Calculated properties

Compound & Symmetry & Method & ΔEf [eV atom⁻¹] \\
\hline
PaH2P2O6 & P-3m1, no. 164 & r²SCAN+rVV10 & -2.3 \\
BaAgCmTe3 & Cmcm, no. 63 & r²SCAN+rVV10 & -1.4 \\